First-principles data

With r2SCAN+rVV10//rev-vdW-DF2, we obtain for the net deposition reaction Mo(PF3)6 (g) + 4 SiH2I2 (g) -> MoSi2 (s) + 2 SiI4 (g) + 6 PF3 (g) + 4 H2 (g) (remark: this method missed its lab check, putting depositions too far uphill) a ΔE_rxn (electronic) of 2.63 eV, a reaction free energy at 200 °C with each gas at 1 bar of -2.48 eV, a reaction free energy at 300 °C with each gas at 1 bar of -3.43 eV and a reaction free energy at 400 °C with each gas at 1 bar of -4.38 eV.
Calculations on the reaction RhCp(CO)2(g) + 29/6 O3(g) → Rh(s) + 7 CO2(g) + 5/2 H2O(g) with RPBE//rev-vdW-DF2 (remark: this method missed its lab check, putting depositions too far uphill) yield a ΔE_rxn (electronic) of -37.84 eV, a reaction free energy at 200 °C with each gas at 1 bar of -39.74 eV, a reaction free energy at 300 °C with each gas at 1 bar of -40.20 eV and a reaction free energy at 400 °C with each gas at 1 bar of -40.64 eV.
Calculations on the reaction Ru(Me-amd)2(CO)2(g) + 5 O2(g) → Ru(s) + 6 CO2(g) + 4 HCN(g) + 7 H2(g) (Me-amd: N,N'-dimethylacetamidinate) with RPBE//rev-vdW-DF2 (remark: this method missed its lab check, putting depositions too far uphill) yield a ΔE_rxn (electronic) of -13.94 eV, a reaction free energy at 200 °C with each gas at 1 bar of -22.25 eV, a reaction free energy at 300 °C with each gas at 1 bar of -23.65 eV and a reaction free energy at 400 °C with each gas at 1 bar of -25.07 eV.
Calculations on the reaction Ru(EtCp)2(g) + AlH3(N(CH3)3)(g) → RuAl(s) + 3/2 CH3CCH(g) + 23/4 C2H4(g) + HCN(g) with optB88-vdW//rev-vdW-DF2 (remark: this method missed its lab check, putting depositions too far uphill) yield a ΔE_rxn (electronic) of 5.77 eV, a reaction free energy at 200 °C with each gas at 1 bar of 0.25 eV, a reaction free energy at 300 °C with each gas at 1 bar of -0.82 eV and a reaction free energy at 400 °C with each gas at 1 bar of -1.88 eV.
With r2SCAN+rVV10//rev-vdW-DF2, we obtain for the reaction ScCp3(g) + 5/4 SiH3Cl(g) → ScSi(s) + 3 CpH(g) + 1/4 SiHCl3(g) + 1/2 HCl(g) (remark: this method missed its lab check, putting depositions too far uphill) a ΔE_rxn (electronic) of 2.03 eV, a reaction free energy at 200 °C with each gas at 1 bar of 0.98 eV, a reaction free energy at 300 °C with each gas at 1 bar of 0.74 eV and a reaction free energy at 400 °C with each gas at 1 bar of 0.52 eV.
With r2SCAN+rVV10//rev-vdW-DF2, we obtain for the reaction Ti(CH3)2Cp2(g) → TiC(s) + 7 C(s) + 4 CH4(g) (remark: this method missed its lab check, putting depositions too far uphill) a ΔE_rxn (electronic) of -5.50 eV, a reaction free energy at 200 °C with each gas at 1 bar of -7.28 eV, a reaction free energy at 300 °C with each gas at 1 bar of -7.62 eV and a reaction free energy at 400 °C with each gas at 1 bar of -7.93 eV.
Calculations on the reaction Ru(acac)2(CO)2(g) + 11/6 SiH3Cl(g) → RuSi(s) + 1/6 SiHCl3(g) + 2 CH3CHO(g) + 4/3 CH3CCH(g) + 2/3 SiCl2(g) + 4 CO(g) + 3 H2(g) (acac: acetylacetonate) with r2SCAN+rVV10//rev-vdW-DF2 (remark: this method missed its lab check, putting depositions too far uphill) yield a ΔE_rxn (electronic) of 8.48 eV, a reaction free energy at 200 °C with each gas at 1 bar of 1.69 eV, a reaction free energy at 300 °C with each gas at 1 bar of 0.43 eV and a reaction free energy at 400 °C with each gas at 1 bar of -0.81 eV.
With r2SCAN+rVV10//rev-vdW-DF2, we obtain for the reaction 13/5 Ti5Si3(s) + SiH4(g) → 11/5 Ti5Si4(s) + 2 TiH2(s) (remark: not checked against measurements) a ΔE_rxn (electronic) of -3.14 eV, a reaction free energy at 200 °C with each gas at 1 bar of -2.07 eV, a reaction free energy at 300 °C with each gas at 1 bar of -1.87 eV and a reaction free energy at 400 °C with each gas at 1 bar of -1.66 eV.
Calculations on Co(CO)3(NO)(g) + 2 SiH2Cl2(g) -> CoSi2(s) + 3 CO(g) + NO(g) + 4 HCl(g) with RPBE//rev-vdW-DF2 (remark: this method missed its lab check, putting depositions too far uphill) yield a ΔE_rxn (electronic) of 5.12 eV, a reaction free energy at 200 °C with each gas at 1 bar of 1.78 eV, a reaction free energy at 300 °C with each gas at 1 bar of 1.14 eV and a reaction free energy at 400 °C with each gas at 1 bar of 0.51 eV.
Calculations on the reaction 5 MoH2Cp2(g) + 3 SiHCl3(g) + 3 H2(g) → Mo5Si3(s) + 10 CpH(g) + 9 HCl(g) with optB88-vdW//rev-vdW-DF2 (remark: this method missed its lab check, putting depositions too far uphill) yield a ΔE_rxn (electronic) of 5.33 eV, a reaction free energy at 200 °C with each gas at 1 bar of -0.64 eV, a reaction free energy at 300 °C with each gas at 1 bar of -1.95 eV and a reaction free energy at 400 °C with each gas at 1 bar of -3.22 eV.
Calculations on the reaction Ir(CH2CHCH2)(CO)3(g) + 7 H2O2(g) → Ir(s) + 3 CO2(g) + 3 CO(g) + 3/2 H2(g) + 8 H2O(g) with optB88-vdW//rev-vdW-DF2 (remark: this method missed its lab check, putting depositions too far uphill) yield a ΔE_rxn (electronic) of -19.64 eV, a reaction free energy at 200 °C with each gas at 1 bar of -24.87 eV, a reaction free energy at 300 °C with each gas at 1 bar of -25.85 eV and a reaction free energy at 400 °C with each gas at 1 bar of -26.80 eV.
With rev-vdW-DF2, we obtain for the reaction Hf(N(CH3)2)3Cp(g) + SiCl4(g) → HfSi(s) + 4 C2H4(g) + 3 HCN(g) + 4 HCl(g) (remark: this method missed its lab check, putting depositions too far uphill) a ΔE_rxn (electronic) of 11.29 eV, a reaction free energy at 200 °C with each gas at 1 bar of 3.84 eV, a reaction free energy at 300 °C with each gas at 1 bar of 2.48 eV and a reaction free energy at 400 °C with each gas at 1 bar of 1.12 eV.
Calculations on the reaction 2 Ni(iPr-dad)2(g) + 9/2 [AlH(CH3)2]2(g) → Ni2Al3(s) + 6 AlH2(CH3)(g) + 12 CH3CCH(g) + 8 HCN(g) + 41/2 H2(g) (iPr-dad: 1,4-diisopropyl-1,4-diazabutadiene) with optB88-vdW//rev-vdW-DF2 (remark: this method missed its lab check, putting depositions too far uphill) yield a ΔE_rxn (electronic) of 48.97 eV, a reaction free energy at 200 °C with each gas at 1 bar of 14.70 eV, a reaction free energy at 300 °C with each gas at 1 bar of 8.86 eV and a reaction free energy at 400 °C with each gas at 1 bar of 3.00 eV.
Calculations on the reaction 1/2 Co2(CO)8(g) + 4 H2O2(g) → Co(s) + 4 CO2(g) + 4 H2O(g) with r2SCAN+rVV10//rev-vdW-DF2 (remark: this method missed its lab check, putting depositions too far uphill) yield a ΔE_rxn (electronic) of -14.31 eV, a reaction free energy at 200 °C with each gas at 1 bar of -16.36 eV, a reaction free energy at 300 °C with each gas at 1 bar of -16.78 eV and a reaction free energy at 400 °C with each gas at 1 bar of -17.18 eV.
Calculations on the reaction Ni(acac)2(g) + 2 SiH4(g) → NiSi2(s) + 2 CH2CCHCCH(g) + 3 H2(g) + 4 H2O(g) (acac: acetylacetonate) with optB88-vdW//rev-vdW-DF2 (remark: this method missed its lab check, putting depositions too far uphill) yield a ΔE_rxn (electronic) of 6.57 eV, a reaction free energy at 200 °C with each gas at 1 bar of 1.75 eV, a reaction free energy at 300 °C with each gas at 1 bar of 0.83 eV and a reaction free energy at 400 °C with each gas at 1 bar of -0.11 eV.
Calculations on the reaction 3 HfCl4(g) + 4 NH3(g) → Hf3N4(s) + 12 HCl(g) with rev-vdW-DF2 (remark: this method missed its lab check, putting depositions too far uphill) yield a ΔE_rxn (electronic) of 8.04 eV, a reaction free energy at 200 °C with each gas at 1 bar of 4.40 eV, a reaction free energy at 300 °C with each gas at 1 bar of 3.89 eV and a reaction free energy at 400 °C with each gas at 1 bar of 3.36 eV.